ωB97M-V//ωB97X-D3(BJ) gives the gas-phase dissociation TiH3(SH)⁺ (rearranged) → TiH2(SH) + H⁺ (remark: not checked against measurements) a dissociation energy at 0 K of 8.18 eV.

PBE0-D3(BJ)//ωB97X-D3(BJ) gives gaseous ZrCl(OH)3 (name: chlorotrihydroxozirconium) (remark: not checked against measurements) a vertical ionization potential of 10.72 eV.

r2SCAN on r2SCAN+rVV10 geometries gives intact adsorbed pyridine on clean (001)-oriented monoclinic HfO2 surface (at a coverage of 0.95/nm²) (remark: the surface is metastable, as it has a lower form; a bond of the surface opens) an adsorbate-induced VL shift vs. the surface before adsorption of -1.10 eV.

rev-vdW-DF2 gives the reaction CH2CH* → C2H2* + H* on Si-terminated IrSi(011) (axes b < a < c) (remark: this method missed its lab check) a forward barrier Ea,fwd, referenced to the adsorbed reactant of 1.05 eV.

rev-vdW-DF2 gives the Al-terminated Al3Ti(110) slab with Ni substituted at one Al site 4.0 Å below the surface (Ni displaced from the lattice site after relaxation) a signed vertical distance of Ni above the clean slab's top atoms of -3.97 Å, an off-site relaxation distance of nickel of 0.84 Å, a Ni–Al NN distance of 2.39 Å, a Ni–Ti NN distance of 2.73 Å, an atoms-in-molecules (AIM) charge of nickel of -2.23 e and a maximal displacement magnitude among host atoms of 0.10 Å.

RPBE predicts that Cl substituting for Ni at the (011) twin boundary in MnP-type NiSi (one solute atom per 0.66 nm²) (remark: not checked against measurements) has a segregation energy at the most stable site, relative to a substitutional site in bulk NiSi (negative = favorable segregation) of -0.71 eV.

r2SCAN gives an O atom (bonded to 3 In and 1 Zn; 1.60 Å from the defect) at interstitial H (charge -1; as a hydroxyl; nearest metals Zn at 2.4 Å, Zn at 2.5 Å, In at 2.5 Å, In at 2.6 Å and In at 2.7 Å) in amorphous indium zinc oxide with an atomic In:Zn ratio of 1:1 (remark: not checked against measurements; a learned potential made the glass; it may ionize in a larger cell; metals trap two of the electrons, and in HSE06 such forms are almost never as stable as charge +1; includes a lasting rearrangement of the glass; without the cell's charged background, about 0.2 eV higher per unit of positive charge; with the core hole its sign may differ) an initial-state O 1s core-level binding energy shift relative to the O average in the defect-free film of -0.07 eV and an initial-state O 1s core-level binding energy shift relative to the same atom in the defect-free structure of -0.04 eV.

r2SCAN predicts that an O atom (bonded to 2 Ga and 1 Zn; 2.95 Å from the defect) at interstitial H (charge +1; as a hydroxyl; nearest metals Ga at 2.3 Å, Ga at 2.3 Å, Zn at 2.4 Å, Zn at 2.5 Å and In at 2.6 Å) in non-crystalline In–Ga–Zn oxide with [In]:[Ga]:[Zn] = 2:2:1 (remark: not checked against measurements; a learned potential made the glass; includes a lasting rearrangement of the glass; without the cell's charged background, about 0.2 eV higher per unit of positive charge; with the core hole its sign may differ) has an initial-state O 1s core-level binding energy shift relative to the O average in the defect-free film of 0.39 eV and an initial-state O 1s core-level binding energy shift relative to the same atom in the defect-free structure of 0.00 eV.

transition-state theory on r2SCAN-D4//PBE0-D3(BJ) predicts that the gas-phase reaction Ta(NEtMe)5 + H2O → Ta(NEtMe)4(OH) + HNEtMe (remark: not checked against measurements; the reactants first form a complex; the barrier from the reactants' complex may be much higher) has a log10 of the pseudo-first-order rate coefficient (s⁻¹) at 200 °C under 100 Pa of the co-reactant of 3.0, a log10 of the pseudo-first-order rate coefficient (s⁻¹) at 300 °C under 100 Pa of the co-reactant of 2.8 and a log10 of the pseudo-first-order rate coefficient (s⁻¹) at 400 °C under 100 Pa of the co-reactant of 2.7.

transition-state theory on rev-vdW-DF2//r2SCAN+rVV10 gives HfCl4 adsorbed on a full inhibitor layer of aniline (bound by aniline → aniline*; 1.8 per nm²) on bare Pt(111) (1.67 nm² cell) (remark: not checked against measurements; it binds more strongly between the inhibitors; rates may be too high at low temperature; with estimated vibrations) an activation energy for molecular desorption from the Arrhenius equation at 250 °C of 1.01 eV, a log10 of the first-order rate constant for molecular desorption in s⁻¹ at 150 °C of 4.1, a log10 of the first-order rate constant for molecular desorption in s⁻¹ at 250 °C of 6.4 and a log10 of the first-order rate constant for molecular desorption in s⁻¹ at 350 °C of 8.0.

r2SCAN+rVV10 gives the reaction 1/2 F2(g) → F(surface) on F adsorbed on clean TiN(100), coverage 11.2 nm⁻² (A = 0.71 nm² per surface cell) (remark: not checked against measurements; the slab may be too thin) a coverage-averaged reaction energy, 0 → this coverage of -4.32 eV and a mean energy of reaction for raising the coverage from 8.4 per nm² to this value of -4.10 eV.

r2SCAN predicts that an O vacancy with an extra SH near the interface between amorphous InGaZnO4 and its amorphous SiO2 overlayer (structural model 2) (a-InGaZnO4 side of interface 1, d = 1.2 Å) (remark: one site in one model; the defect moves or rebonds away from this site; a nearby site is lower; a lower structure may be missing; the passivant doesn't stay bonded at the defect; includes a wider rearrangement of the stack; not checked against measurements) has a passivation reaction energy (negative if exothermic) exchanging atoms with orthorhombic S8 and H2 molecules (Fermi level at mid-gap of amorphous InGaZnO4) of -2.10 eV and an energy change on passivation from H2S, evolving 1/2 H2, with the Fermi level at midgap of amorphous InGaZnO4 (exothermic < 0) of -1.82 eV.

CCSD(T)//ωB97X-D3(BJ) gives the gas-phase dissociative electron attachment e⁻ + Te(SiMe3)Cl → TeCl + SiMe3⁻ (remark: not checked against measurements) a 0 K thermochemical threshold energy of 1.93 eV.

r2SCAN+rVV10 gives an S vacancy near the interface of amorphous HfO2 on monolayer WS2 (1.5 Å into the monolayer WS2 from interface 1, total charge 0, reaction: the S vacancy + H2 → 2 H on its cations) (remark: one path at one site in one model; only H's modes are counted; not checked against measurements) a ZPE correction to the forward barrier (H) of 0.014 eV, a ΔE_ZPE‡ (forward, D) of 0.010 eV, a zero-point shift of the backward barrier, protium of -0.041 eV, a zero-point energy correction to the reverse barrier for deuterium of -0.029 eV, a ΔZPE of reaction for H of 0.055 eV and a ΔE_ZPE (reaction, D) of 0.039 eV.

scalar-relativistic r2SCAN gives the Fe + Sn system (two neutral atoms in free space) (best candidate found for the electronic ground state) a highest occupied molecular orbital energy at a separation of 2.2 Å of -4.48 eV.

r2SCAN-D4//ωB97X-D3(BJ) predicts that the vapor-phase ligand metathesis of GeH4 with Zn(C2H5)2 giving GeH3CH2CH3 and ZnH(C2H5) (remark: not checked against measurements) has a molar reaction enthalpy ΔrH at T = 298 K of -9.1 kJ mol⁻¹.

r2SCAN gives a Ga atom (bonded to 5 O; 3.37 Å from the defect) at an O vacancy holding two H (charge +2; as one H on metal and a hydroxyl; the missing O was bonded to 2 Ga and 2 Zn; nearest metals Ga at 1.8 Å, Zn at 2.2 Å, Ga at 2.3 Å, Zn at 2.5 Å and Ga at 3.2 Å) in amorphous Ga-Zn oxide (Ga:Zn = 5:1) (remark: such values missed their lab check; a learned potential made the glass) a ⁷¹Ga quadrupole coupling constant (C_Q) of -17.4 MHz and a ηQ of 0.29.

r2SCAN+rVV10//rev-vdW-DF2 gives the reaction CH3C(C)NH* → CH3CNH* + C* on Rh(111) (remark: not checked against measurements; the slab's lower magnetic state isn't used) an energy of reaction with all species adsorbed separately of -0.23 eV.

PBEsol gives polar o-Hf0.5Zr0.5O2 with 6.25% of the cations replaced by Er and 1.56% of the O sites left vacant as compensation (zero external stress, one Hf15Zr15Er2O63 SQS supercell, one domain, index 1 for the long axis and 3 for the polar axis, pointing along P relative to fluorite) (remark: not checked against measurements) a piezoelectric modulus e33 of -1.31 C m⁻², a piezoelectric modulus e31 of -1.22 C m⁻², a piezoelectric modulus e32 of -1.47 C m⁻², a piezoelectric modulus e15 of -0.18 C m⁻² and a piezoelectric modulus e24 of 0.70 C m⁻².

r2SCAN ΔSCF on r2SCAN+rVV10 geometries gives an O atom (in CO; bonded to C) of reacted Mo(CO)6 (split into C5MoO5 (on Co and Si) and CO (on Co)) on bare CoSi2(111), ending in a Si-Co-Si trilayer (coverage 0.91 per nm²) (remark: not checked against measurements; other products may be lower) a shift in oxygen 1s binding energy, referred to the vacuum level by adding the adsorbate-free surface's work function, from that of oxygen bonded to carbon in molybdenum hexacarbonyl vapor of -2.56 eV, an initial-state part of the O 1s shift (relative to O bonded to C in gaseous hexacarbonylmolybdenum, after adding the adsorbate-free surface's work function) of -0.20 eV and a final-state (screening) part of the O 1s shift (relative to O bonded to C in gaseous hexacarbonylmolybdenum, after adding the adsorbate-free surface's work function) of -2.36 eV.

rev-vdW-DF2 predicts that CHCH(CH)O_ads on iridium (211) has a shortest C–Ir bond length between adsorbate and surface of 2.06 Å, a shortest O–Ir bond length between adsorbate and surface of 2.01 Å, a longest C–H bond in the adsorbed species of 1.11 Å, a length of the C–C bond in the adsorbed state of 1.52 Å and a C-O bond length of the adsorbed species of 1.43 Å.

optB88-vdW//rev-vdW-DF2 predicts that splitting of chemisorbed SiFN(CH3)2 into adsorbed SiN(CH3)2 and a fluorine adatom on Si-terminated NiSi2(111) (remark: not checked against measurements) has an energy of reaction with all species adsorbed separately of -0.16 eV.

r2SCAN+rVV10 gives a slab model of the monoclinic Hf0.5Zr0.5O2 (001) surface (P21/c, free-standing, 6 cation layers) (ordering: alternating Hf/Zr planes, cell: 2×1, adsorbates: none) (remark: not checked against measurements) a diagonal component of the surface stress tensor along the 10.22 Å cell edge (tension positive) of 1.50 N/m, an in-plane surface stress normal to the 10.22 Å lattice vector (positive = tensile) of 4.03 N/m and an absolute in-plane shear surface stress parallel to the 10.22 Å cell edge of 2.62 N/m.

PBEsol (partly with r2SCAN force constants) + T-matrix predicts that a Fe-on-Zn substitution (FeZn) in ZnInGaO4 (R3m) (ordered approximant, q = +2 defect with 4 unpaired e⁻) (remark: not checked against measurements; the defect's scattering is probably a little low; a weak resonance can come from the cell's size; leaves out scattering by the defect's spin or reorientation; the real, disordered material conducts heat much less well) has a phonon frequency at the scattering resonance of 2.0 THz.